First-principles data

Compound & Space group & Case & Method & Result \\
\hline
GeSi3 & P-4m2 & +1.2% (110) biaxial strain & r2SCAN & strain energy E_s 3.129 meV per atom; half-trace of the in-plane stress tensor (compression negative) 2.046 GPa \\
B32 LiAl & - & uniaxial [111] strain of -1.5% & PET-OMat-S (machine-learned potential) & strain energy E_s 1.337 meV per atom; uniaxial stress (tension positive) -1.858 GPa \\